First-principles data

[HSE06] U3Sb2N2 in I4/mmm: formation energy per atom = -1.4 eV atom⁻¹
[optB86b-vdW] triclinic CuSnF6 in No. 2: formation energy per atom = -2.2 eV atom⁻¹
[r2SCAN+U] tetragonal Cs3MnO4 in No. 121: formation energy per atom = -1.7 eV atom⁻¹
[r2SCAN] tetragonal ZrCoGe in No. 129, nonmagnetic calculation: formation energy per atom = -0.6 eV atom⁻¹
[PBE] hexagonal Ca7As3 in No. 186: formation energy per atom = -0.8 eV atom⁻¹
[r2SCAN] hexagonal CaTmNiGe3 in No. 191: formation energy per atom = -0.7 eV atom⁻¹
[r2SCAN] hexagonal yttrium monoaluminate in No. 185: formation energy per atom = -3.5 eV atom⁻¹; vs measured: YAlO3 (perovskite, Pnma): formation enthalpy = -1813.4 kJ/mol (298 K)
[r2SCAN] MnCN2 in P63/mmc: formation energy per atom = -0.3 eV atom⁻¹
[r2SCAN] monoclinic RbGaSe2 in No. 15: formation energy per atom = -1.2 eV atom⁻¹
[r2SCAN+D4] monoclinic thiocyanogen in No. 15: formation energy per atom = 0.5 eV atom⁻¹
[r2SCAN] orthorhombic Na2FeS2 in No. 72: formation energy per atom = -1.1 eV atom⁻¹
[LDA] orthorhombic NaFe4S4 in No. 65: formation energy per atom = -0.7 eV atom⁻¹
[r2SCANh] Ba3ZnTa2O9 in P63/mmc: formation energy per atom = -3.1 eV atom⁻¹
[r2SCAN] rhombohedral Li2Ni4Al3Sn in No. 160: formation energy per atom = -0.5 eV atom⁻¹
[r2SCAN+rVV10] orthorhombic hydrogen chloride in No. 36: formation energy per atom = -0.6 eV atom⁻¹
[HSE06] hexagonal trisodium phosphide in No. 194: formation energy per atom = -0.4 eV atom⁻¹; vs measured: formation enthalpy = -32 kcal/mol, or -0.347 eV/atom (Na3As type)
[r2SCAN+rVV10] cubic NaSrAs in No. 216: formation energy per atom = -1.0 eV atom⁻¹
[r2SCAN] tetragonal Fe(OH)2Cl in No. 113: formation energy per atom = -1.2 eV atom⁻¹
[HSE06] trigonal SrGeTeO6 in No. 149: formation energy per atom = -1.8 eV atom⁻¹
[PBE] monoclinic Al2Si4O11 in No. 12: formation energy per atom = -2.8 eV atom⁻¹
[r2SCAN+rVV10] Li3YI6 in R-3: formation energy per atom = -1.5 eV atom⁻¹
[r2SCAN] hexagonal CaHgGe in No. 186: formation energy per atom = -0.6 eV atom⁻¹
[r2SCAN+rVV10] orthorhombic Rh2Se3 in No. 60, nonmagnetic calculation: formation energy per atom = -0.5 eV atom⁻¹
[PBE0] KSbF6 in F-43m: formation energy per atom = -2.6 eV atom⁻¹